[HSE06 hybrid DFT] In6NP3As2 [Pm, No. 6], neutral In vacancy (VIn) (site 5 of 6), 24-site supercell: calculated largest spacing between adjacent energy levels near the Fermi level = 0.355 eV, calculated energy separation between the highest filled and lowest empty states = 0.000 eV